DFT results

| Compound | Space group | System | Functional | Remark | Result |
|---|---|---|---|---|---|
| Ca2Ti2SnO8 | C2/m, monoclinic | - | rigid-ion Morse (force field) | - | volume 13 Å³ per atom |
| Sc2In2AlGa2N7 | Cm, monoclinic | - | BEEF-vdW | doubtful | hole mass (harmonic mean over directions) 0.944 m_e |
| SnSi5C6 | R3, rhombohedral | - | GFN1-xTB (tight binding) | - | shear modulus (Hill average) 119.1 GPa; Young's modulus (Hill average) 296.2 GPa; elastic constant C11 366.8 GPa; elastic constant C12 121.2 GPa |
| Hf4C2AsTe | P-6m2, hexagonal | (11-20) facet, film thickness 6.9 Å | rev-vdW-DF2 | - | density of states within about 0.2 eV of the Fermi level 0.508 states/eV per atom |
| TiV2Mo | Fm-3m, cubic | (110) facet, film thickness 8.6 Å | DFT (r2SCAN) | - | surface energy 2.4 J/m² |
| MgScPd4Sn2 | R-3m, rhombohedral | (11-20) facet, film thickness 9.1 Å | DFT (PBEsol) | - | density of states within about 0.2 eV of the Fermi level 0.529 states/eV per atom |
| Mg2CdZnSe4 | Cm | (010) surface, 6.3 Å film | r2SCAN+D3(BJ) | doubtful: it includes the strain energy of another functional's geometry | surface energy 0.6 J/m² |
| La2Pd2Pt4Ga | C2 | - | DFT (r2SCAN) | - | calculated band gap 0.0 eV |
| VCr2Mn3 | P4/mmm, tetragonal | (101) facet, film thickness 8.0 Å | DFT (r2SCAN) | - | mean distance to the nearest neighbour 2.295 Å; distance between the film's outermost nuclei 6.897 Å; shortest distance between two atoms 2.136 Å |
| Ta5Mo | C2/m, monoclinic | (100) facet, film thickness 19.6 Å | r2SCAN+SOC | - | density of states within about 0.2 eV of the Fermi level 0.938 states/eV per atom |
| FeRhCu2 | I-4m2, tetragonal | (100) facet, film thickness 3.7 Å | HSEsol | - | calculated band gap 0.0 eV |
| In7GaSe6S2 | P3m1 | Cd substituting for In (site 2 of 7), 1 in 21 | SevenNet-0+D3(BJ) (machine-learned potential) | - | substitution energy 0.5 eV |